Calculated properties

Formula, Symmetry, System, experimental value, Functional, Result
CdSnAsSb, R3m, constrained to the ZnSnAsSb lattice, -, optB88-vdW, electronic DOS in a window of about ±0.2 eV centered on the Fermi energy 0.086 states/eV per atom
Mg2CuAlSe4, I-42m, -, -, SOGGA, effective mass of electrons 0.15 m_e
TiTaNbAl, F-43m, -, -, RPA@r2SCAN, E_f -0.15 eV atom⁻¹
LiTaIrGa, F-43m, constrained to the LiTaIrAl lattice, -, HSE06, computed Eg (direct) 2.099 eV
Cd3ZnSe4, Amm2, strained +2.4% in shear between [010] and [100], -, LDA, computed Eg (direct) 0.462 eV
WMoPt2, P4/mmm, -, -, SCAN, electronic DOS in a window of about ±0.2 eV centered on the Fermi energy 0.694 states/eV per atom; ⟨vF⟩ 4.766 10⁵ m/s
Au2Ag3, R-3m, -, -, PBEsol, K0 143 GPa
tetragonal scheelite bismuth vanadate, I41/a, "+3% (110) biaxial strain, out-of-plane dimension fixed", "unstrained BiVO4 (phase not stated): refractive index 2.45 (single crystal, at 670 nm, mean refractive index)", PBEsol, lowest ω_opt(Γ) (< 0 if imaginary) 21.25 cm^-1; average ε∞ 6.769; isotropically averaged refractive index n(λ → ∞) 2.602